First-principles data

compound	system	functional	remark	thermodynamic threshold energy at 0 K [eV]
gas-phase dissociative attachment (e + CF3SF5 → F + SF5CF2⁻, anion made up of weakly associated fragments)	parent molecule: trifluoromethylsulfur pentafluoride	r²SCAN-D4//ωB97X-D3(BJ)	not checked against measurements	2.30
electron-impact cracking of WOBr2 gas to WBr2⁺ + O + 2e⁻	-	ωB97M-V//ωB97X-D3(BJ)	not checked against measurements; a ground state's spin is unsure	15.51
appearance of Cl⁺ from gaseous CF2ClBr under electron impact (co-products: CF2Br + 2 e⁻)	-	CCSD(T)//ωB97X-D3(BJ)	-	16.31
gas-phase DEA channel B(SH)2 + e⁻ → B(SH) + SH⁻	-	B2GP-PLYP-D3(BJ)//ωB97X-D3(BJ)	not checked against measurements	1.33
gas-phase ion-pair formation e⁻ + Si(iPr)Cl3 → Si(iPr)Cl2⁺ + Cl⁻ + e⁻	-	ωB97M-V//ωB97X-D3(BJ)	not checked against measurements	8.27
appearance of I⁺ from gaseous GaCl2I under electron impact (co-products: GaCl2 + 2 e⁻)	-	ωB97M-V//ωB97X-D3(BJ)	not checked against measurements	13.13
the gas-phase ion-pair formation e⁻ + AlBr3(CO) → AlBr2(CO)⁺ + Br⁻ + e⁻	-	r²SCAN-D4//ωB97X-D3(BJ)	not checked against measurements	7.93
gas-phase DEA channel C3H6 + e⁻ → C2H3 + CH3⁻	parent molecule: propene	ωB97M-V//ωB97X-D3(BJ)	not checked against measurements	4.28
capture of a free electron by vapor-phase GaCl2(NC4H8) with dissociation to GaCl2⁻ + NC4H8	ligand: pyrrolidino	r²SCAN-D4//ωB97X-D3(BJ)	not checked against measurements	-0.12
the gas-phase dissociative electron attachment e⁻ + TiCpCl → TiCl⁻ + Cp	-	CCSD(T)//ωB97X-D3(BJ)	not checked against measurements	3.60
the gas-phase dissociative ionization e⁻ + HfCl2(NH3) → HfCl2 + NH3⁺ + 2 e⁻	-	B2GP-PLYP-D3(BJ)//ωB97X-D3(BJ)	not checked against measurements; spin-contaminated	10.88
AlBr⁻ + Cl dissociation channel of electron attachment to an isolated AlClBr molecule	-	CCSD(T)//ωB97X-D3(BJ)	not checked against measurements	2.70
gas-phase dissociative electron attachment e⁻ + BMe2(OiPr) → BMe2⁻ + OiPr	-	B2GP-PLYP-D3(BJ)//ωB97X-D3(BJ)	not checked against measurements	5.93
capture of a free electron by vapor-phase MnI(CO)2 with dissociation to MnI(CO)⁻ + CO	-	B2GP-PLYP-D3(BJ)//ωB97X-D3(BJ)	not checked against measurements; spin-contaminated	-0.44
gas-phase dissociative ionization e⁻ + Mg(NH2)(OtBu) → Mg(OtBu)⁺ (rearranged) + NH2 + 2 e⁻	-	r²SCAN-D4//ωB97X-D3(BJ)	not checked against measurements	10.38
gas-phase ion-pair formation e⁻ + Sn(CH2tBu)Cl3 → SnCl3⁻ + CH2tBu⁺ (rearranged) + e⁻	-	B2GP-PLYP-D3(BJ)//ωB97X-D3(BJ)	not checked against measurements	5.23